DFT results

Br3Gd3N2 (space group P21/m)
functional: r2SCAN+rVV10
crystallographic density D_x: 6.48 g/cm3
E_coh per atom: 5.35 eV atom⁻¹

Fe3PTa2 (space group P63/mmc)
functional: r²SCAN
crystallographic density D_x: 11.96 g/cm3
E_coh per atom: 5.93 eV atom⁻¹
D(E_F): 0.67 per eV per atom

CdFeF4 (space group Pmn21)
functional: r2SCAN+U
crystallographic density D_x: 4.94 g/cm3

lutetium tellurate (space group P212121)
functional: r²SCAN
crystallographic density D_x: 8.06 g/cm3
ΔE vs. competing phases: 9 meV per atom
E_coh per atom: 5.85 eV atom⁻¹

InPt2Th2 (space group Cmmm)
functional: r²SCAN
crystallographic density D_x: 13.03 g/cm3
ΔE vs. competing phases: 80 meV per atom
E_coh per atom: 6.25 eV atom⁻¹
D(E_F): 0.73 per eV per atom

AlF7MgNa2 weberite
functional: r²SCAN
crystallographic density D_x: 2.99 g/cm3
ΔE vs. competing phases: -4 meV per atom
E_coh per atom: 4.82 eV atom⁻¹
expt.: density = 2.96 g/cm³ (weberite)

potassium tin triiodide (space group Cmcm)
functional: r²SCAN
crystallographic density D_x: 4.29 g/cm3
ΔE vs. competing phases: 0 meV per atom
E_coh per atom: 2.58 eV atom⁻¹

CsCoF4 (space group P4/mmm)
functional: r2SCAN+U
crystallographic density D_x: 4.52 g/cm3
ΔE vs. competing phases: 7 meV per atom

caesium hexafluorogermanate (space group Fm-3m)
functional: r²SCAN
crystallographic density D_x: 4.13 g/cm3
ΔE vs. competing phases: -65 meV per atom
E_coh per atom: 4.16 eV atom⁻¹
expt.: density = 4.1 g/cm³ (I1_1)

RuSeV (space group F-43m)
functional: r²SCAN
crystallographic density D_x: 7.80 g/cm3
ΔE vs. competing phases: 491 meV per atom
E_coh per atom: 4.71 eV atom⁻¹
D(E_F): 0.59 per eV per atom

MgSn(OH)6 (space group R3)
functional: r2SCAN+U+rVV10
crystallographic density D_x: 3.52 g/cm3
expt.: MgSn(OH)6 (schoenfliesite, Pn-3): density = 3.483 g/cm³ (X-ray density)

lithium beryllium phosphate (space group P21/c)
functional: r²SCAN
crystallographic density D_x: 2.66 g/cm3
ΔE vs. competing phases: 6 meV per atom
E_coh per atom: 5.57 eV atom⁻¹

K2MgS4Si (space group I-4)
functional: r2SCAN+rVV10
crystallographic density D_x: 2.15 g/cm3
ΔE vs. competing phases: 44 meV per atom
E_coh per atom: 3.96 eV atom⁻¹

barium nickel tetrafluoride (space group Cmc21)
functional: r2SCAN+U
crystallographic density D_x: 5.16 g/cm3
ΔE vs. competing phases: 2 meV per atom

FeINa2O6 (space group P-31c)
functional: r²SCAN
crystallographic density D_x: 4.37 g/cm3
ΔE vs. competing phases: 24 meV per atom
E_coh per atom: 3.74 eV atom⁻¹

copper germanium selenide (space group Cm)
functional: r²SCAN
crystallographic density D_x: 5.55 g/cm3
E_coh per atom: 3.43 eV atom⁻¹
D(E_F): 0.441 per eV per atom
expt.: Cu2GeSe3 (tetragonal): density = 5.63 g/cm³ (X-ray density, X-ray diffraction)

dirubidium tungstate (space group Fddd)
functional: PBE
crystallographic density D_x: 4.30 g/cm3
ΔE vs. competing phases: -154 meV per atom
E_coh per atom: 5.42 eV atom⁻¹

V2O3F (space group Amm2)
functional: PBE+U
crystallographic density D_x: 4.27 g/cm3
expt.: V2O3F (rutile, P42/mnm): density = 4.57 g/cm³ (X-ray density, X-ray cell)

Co2NiS2 (space group C2)
functional: r²SCAN
crystallographic density D_x: 6.04 g/cm3
E_coh per atom: 4.26 eV atom⁻¹
D(E_F): 0.554 per eV per atom

HfN2Ta (space group P63/mmc)
functional: r²SCAN
crystallographic density D_x: 14.56 g/cm3
ΔE vs. competing phases: 171 meV per atom
E_coh per atom: 7.44 eV atom⁻¹
D(E_F): 0.45 per eV per atom

Lu2NaNbO6 (space group Pnnm)
functional: r²SCAN
crystallographic density D_x: 6.98 g/cm3
E_coh per atom: 6.58 eV atom⁻¹

LaNbOSi (space group P4/nmm)
functional: r²SCAN
crystallographic density D_x: 5.69 g/cm3
ΔE vs. competing phases: 210 meV per atom
E_coh per atom: 6.23 eV atom⁻¹
D(E_F): 0.28 per eV per atom

Ni3P4S2 (space group P21/c)
functional: r²SCAN
crystallographic density D_x: 4.27 g/cm3
ΔE vs. competing phases: 14 meV per atom
E_coh per atom: 4.15 eV atom⁻¹

MgCu2-type HfMo2
functional: r²SCAN
crystallographic density D_x: 11.43 g/cm3
ΔE vs. competing phases: -117 meV per atom
E_coh per atom: 6.04 eV atom⁻¹
D(E_F): 0.47 per eV per atom
expt.: HfMo2 (phase not stated): density = 11.5 g/cm³ (approximate)

BeF9Ni2 (space group P1)
functional: r2SCAN+U
crystallographic density D_x: 3.86 g/cm3
ΔE vs. competing phases: 85 meV per atom

Cu2S2Tl (space group I4/mmm)
functional: HSEsol
crystallographic density D_x: 7.17 g/cm3
ΔE vs. competing phases: 34 meV per atom

lanthanum(III) iodide (space group P63/m)
functional: r²SCAN
crystallographic density D_x: 5.25 g/cm3
ΔE vs. competing phases: 17 meV per atom
E_coh per atom: 3.69 eV atom⁻¹
expt.: LaI3 (Cmcm): density = 5.63 g/cm³, cohesive energy = 3.67 eV per atom (heats of formation)

IIrTe (space group P21/c)
functional: r2SCAN+rVV10
crystallographic density D_x: 9.04 g/cm3
ΔE vs. competing phases: 129 meV per atom
E_coh per atom: 3.98 eV atom⁻¹

ErAs (space group P63/mmc)
functional: r²SCAN
crystallographic density D_x: 8.33 g/cm3
D(E_F): 0.075 per eV per atom

PbThF6 (space group I41/a)
functional: r2SCAN+rVV10
crystallographic density D_x: 7.22 g/cm3
ΔE vs. competing phases: 166 meV per atom
E_coh per atom: 5.44 eV atom⁻¹

KOCN (space group P4mm)
functional: r²SCAN
crystallographic density D_x: 2.01 g/cm3
E_coh per atom: 5.09 eV atom⁻¹

F6Hg2Rb (space group P4/mmm)
functional: r²SCAN
crystallographic density D_x: 5.84 g/cm3
ΔE vs. competing phases: 28 meV per atom
E_coh per atom: 2.56 eV atom⁻¹
D(E_F): 0.26 per eV per atom